Simulation summary

formula	case	method	remark	result
CH₂C(CH₂)CHO* + O* → CH₂C(CH₂)CO* + OH* step on the (0001) surface of Ru	-	RPBE//rev-vdW-DF2	not checked against measurements	reaction energy at infinite separation of the adsorbed species 0.47 eV
4H-type SrZrO₃	under stress-free conditions	HSE06 on r²SCAN+rVV10 geometries	not checked against measurements; the 4H hexagonal cell's phonons weren't tested	E_rel (perovskite reference) 573.5 meV per formula unit
an adlayer of NH on Co/Si-terminated CoSi2(110)	1.21 nm² cell	rev-vdW-DF2	the surface itself rearranges; the thin slab's top layer has slid	WF at 15.7 per nm² 2.62 eV; q_Bader per adsorbate (average, 15.7 nm⁻²) -1.47 e
O interstitial in amorphous In₂O₃	at a site where it rests at charge 0 as a peroxide ion, with O bonded to In at 2.20 Å, In at 2.49 Å, In at 2.58 Å, In at 2.65 Å, and O bonded to In at 2.21 Å, In at 2.27 Å, In at 2.31 Å	HISS	a learned potential made the glass; not checked against measurements, and a related check on crystals missed; one site in one model	transition level (0/−2) below Ec 0.46 eV; transition level (0/−2) above Ev 2.40 eV